{"compound": "silicon nitride", "system": "N knock-on, β-Si3N4 structure, PKA off the threefold axes with 3 Si neighbors, 182-atom supercell, 0 K, recoil direction [-0.17 0.03 0.14 1], 56° from the direction to a bonded neighbor, impact parameter 1.4 Å with the Si atom 1.0 Å ahead, single trajectory, PKA energy 20.6 eV", "method": "r²SCAN", "remark": "not checked against measurements", "stored energy of the relaxed damage [eV]": 9.97}